Simulation summary

formula & symmetry & method & modulus of elasticity in shear [GPa] & modulus of elasticity in tension [GPa] & Poisson's coefficient ν & density [g/cm^3] & bulk modulus [GPa] & universal anisotropy index A^U \\
\hline
CrRuAs & P-62m & r2SCAN & 85.3 & 220 & 0.29 & 8.57 & 175 & 0.05 \\
HoCuPb & P6₃/mmc, no. 194 & r2SCAN & 41.8 & 106 & 0.27 & 10.9 & 73.3 & 0.37 \\